Simulation summary

cubic In$_{2}$O$_{3}$, $\mathrm{Zr_{In}}$ center, charge +1, on the In site with 6 O at 2.13 to 2.23 Å, atom: In with 6 O at 2.16 to 2.24 Å, 3.4 Å from the defect
functional: r2SCAN ΔSCF
remark: such values missed their lab check, which had only other elements
In 3d core-level shift relative to the same site in the perfect crystal: 0.44 eV
In 3d core-level binding energy shift relative to the average over In sites in the perfect crystal: 0.40 eV
In 3d initial-state CLS vs. the equivalent site in defect-free bulk: 0.44 eV
final-state term of the In 3d CLS (referenced to the equivalent site in the defect-free bulk): 0.00 eV

amorphous InGaZnO4, In atom (with a share of the trapped electrons; neighbours O at 2.13, 2.15 and 2.18 Å; nearest metal Ga at 2.95 Å; 4.61 Å from the defect) at interstitial H (charge -1; as a hydroxyl; nearest metals Ga at 2.2 Å, Ga at 2.5 Å, Ga at 2.7 Å, Zn at 2.8 Å and In at 3.0 Å)
functional: r2SCAN ΔSCF
remark: not checked against measurements; a learned potential made the glass; metals trap two of the electrons, and in HSE06 such forms are almost never as stable as charge +1; includes a lasting rearrangement of the glass; without the cell's charged background, about 0.2 eV higher per unit of positive charge
In 3d core-level binding energy shift relative to the In average in the defect-free film: -0.34 eV

atomistic model 2 of the all-amorphous SiO$_{2}$-on-InGaZnO$_{4}$ stack, In atom (bonded to 5 O at 2.06 to 2.25 Å; 2.7 Å from the defect's centre; 0.3 Å into the amorphous InGaZnO4 from the interface) at an O vacancy with added H (charge +3; 0.4 Å into the amorphous InGaZnO4 from the interface) in a stack
functional: r2SCAN ΔSCF on HSE06 geometries
remark: atoms' shifts narrowly missed their lab check; one small model of the interface; includes a wider rearrangement of the stack; atoms move off their sites; the passivant doesn't stay bonded at the defect; a final state kept from drawing electrons into an empty level
In 3d core-level shift (CLS) referenced to the same atom in the defect-free cell: 1.38 eV

amorphous In-Ga-Zn-O (In:Ga:Zn = 2:1:1), In atom (neighbours O at 2.17, 2.20, 2.21, 2.28 and 2.32 Å; H at 1.79 Å; nearest metal Zn at 2.93 Å; 1.79 Å from the defect) at interstitial H (charge -1; as H on metal; nearest metals In at 1.8 Å, Zn at 2.0 Å, In at 2.8 Å, In at 2.9 Å and Ga at 2.9 Å)
functional: r2SCAN ΔSCF
remark: not checked against measurements; a learned potential made the glass; usually not the lowest form at this charge; without the cell's charged background, about 0.2 eV higher per unit of positive charge
In 3d core-level binding energy shift relative to the In average in the defect-free film: -0.14 eV

amorphous In-Ga oxide (In:Ga = 3:1), In atom (neighbours O at 2.15, 2.16, 2.18, 2.22, 2.22 and 2.27 Å; nearest metal In at 3.25 Å; 2.56 Å from the defect) at interstitial H (charge +1; as a hydroxyl; nearest metals In at 2.5 Å, In at 2.6 Å, In at 2.8 Å, In at 2.9 Å and In at 2.9 Å)
functional: r2SCAN ΔSCF
remark: not checked against measurements; a learned potential made the glass; without the cell's charged background, about 0.2 eV higher per unit of positive charge
In 3d core-level binding energy shift relative to the In average in the defect-free film: 0.25 eV

amorphous In-Ga-Zn-O (In:Ga:Zn = 2:3:1), In atom (with a share of the trapped electrons; neighbours O at 2.12, 2.17, 2.33, 2.38 and 2.53 Å; nearest metal Zn at 2.70 Å; 2.52 Å from the defect) at interstitial H (charge -1; as a hydroxyl; nearest metals Ga at 2.3 Å, Ga at 2.4 Å, Ga at 2.5 Å, In at 2.5 Å and In at 2.8 Å)
functional: HSE06 ΔSCF on r2SCAN geometries
remark: not checked against measurements; a learned potential made the glass; it may ionize in a larger cell; metals trap two of the electrons, and in HSE06 such forms are almost never as stable as charge +1; without the cell's charged background, about 0.2 eV higher per unit of positive charge
In 3d core-level binding energy shift relative to the In average in the defect-free film: -1.33 eV

Al$_{2}$O$_{3}$ on In$_{0.5}$Ga$_{0.5}$As(001) with As termination, In atom (bonded to 1 O at 2.25 Å and 3 As at 2.59 to 2.65 Å; bonded to the added O; 5.5 Å into the In0.5Ga0.5As from the interface) at O on As's site with added H (charge 0; 4.4 Å into the In0.5Ga0.5As from the interface) in a stack
functional: HSE06 ΔSCF
remark: atoms' shifts narrowly missed their lab check; one small model of the interface; the alloy is an ordered stand-in
In 3d XPS peak shift towards higher binding energy from the mean peak position inside defect-free In$_{0.5}$Ga$_{0.5}$As: 0.36 eV

amorphous indium-zinc oxide (2:1 In:Zn), In atom (neighbours O at 2.10, 2.14, 2.18, 2.30 and 2.50 Å; H at 1.83 Å; nearest metal In at 3.17 Å; 1.83 Å from the defect) at an O vacancy holding two H (charge +2; as one H on metal and a hydroxyl; the missing O was bonded to 4 In; nearest metals In at 2.1 Å, In at 2.2 Å, In at 2.7 Å, In at 3.1 Å and In at 3.5 Å)
functional: r2SCAN ΔSCF
remark: not checked against measurements; a learned potential made the glass; without the cell's charged background, about 0.2 eV higher per unit of positive charge
In 3d core-level binding energy shift relative to the In average in the defect-free film: 0.03 eV

amorphous indium-gallium oxide (1:2 In:Ga), metal with a share of the trapped electrons at interstitial H (charge -1; with two electrons trapped on metals)
functional: HSE06 ΔSCF on r2SCAN geometries
remark: not checked against measurements; a learned potential made the glass; without the cell's charged background, about 0.2 eV higher per unit of positive charge; some sites may ionize in a larger cell; most sites include a lasting rearrangement of the glass; most sites are probably less stable than at charge +1
average In 3d binding energy shift for 12 sites occupied by In, with respect to the In average in the defect-free film: -0.46 eV
lowest shift in In 3d core-electron binding energy (ΔCEBE) among 12 indium sites, measured from the indium mean in the defect-free film: -1.07 eV
In 3d BE shift vs. the defect-free film's In mean (highest of 12 sites occupied by In): 0.29 eV
mean In 3d core-level binding-energy shift over the 3 sites bonded to 3 O (relative to the In mean in the defect-free film): -0.20 eV
mean In 3d core-level binding-energy shift over the 5 sites bonded to 4 O (relative to the In mean in the defect-free film): -0.54 eV
mean In 3d core-level binding-energy shift over the 3 sites bonded to 5 O (relative to the In mean in the defect-free film): -0.59 eV

amorphous In-Ga-Zn oxide (In:Ga:Zn = 2:1:3), In atom (neighbours O at 1.99, 2.03, 2.10 and 2.13 Å; nearest metal Zn at 3.16 Å; 2.36 Å from the defect) at an O vacancy (charge +2; the missing O was bonded to 1 In, 1 Ga and 2 Zn; nearest metals Zn at 2.1 Å, Zn at 2.2 Å, In at 2.4 Å, Ga at 2.5 Å and In at 3.0 Å)
functional: r2SCAN ΔSCF
remark: not checked against measurements; a learned potential made the glass; without the cell's charged background, about 0.2 eV higher per unit of positive charge
In 3d core-level binding energy shift relative to the In average in the defect-free film: 0.06 eV

amorphous In-Ga-Zn-O (In:Ga:Zn = 5:1:3), In atom (with a share of the trapped electrons; neighbours O at 2.14, 2.18 and 2.20 Å; nearest metal In at 2.84 Å; 4.04 Å from the defect) at interstitial H (charge -1; as a hydroxyl; nearest metals Zn at 2.5 Å, Zn at 2.6 Å, Zn at 2.6 Å, In at 2.9 Å and In at 2.9 Å)
functional: LAK ΔSCF on r2SCAN geometries
remark: not checked against measurements; a learned potential made the glass; metals trap two of the electrons, and in HSE06 such forms are almost never as stable as charge +1; includes a lasting rearrangement of the glass; without the cell's charged background, about 0.2 eV higher per unit of positive charge
In 3d core-level binding energy shift relative to the In average in the defect-free film: 0.04 eV

amorphous In-Ga-Zn-O (In:Ga:Zn = 5:1:6), In atom (with a share of the trapped electrons; neighbours O at 2.08, 2.16 and 2.19 Å; H at 2.24 Å; nearest metal Zn at 2.56 Å; 1.97 Å from the defect) at an O vacancy holding one H (charge -1; as H on metal; the missing O was bonded to 2 In and 2 Zn; nearest metals Zn at 1.8 Å, In at 2.0 Å, Zn at 2.3 Å, In at 2.7 Å and In at 3.7 Å)
functional: HSE06 ΔSCF on r2SCAN geometries
remark: not checked against measurements; a learned potential made the glass; it may ionize in a larger cell; metals trap two of the electrons, and in HSE06 such forms are almost never as stable as charge +1; without the cell's charged background, about 0.2 eV higher per unit of positive charge
In 3d core-level binding energy shift relative to the In average in the defect-free film: -0.81 eV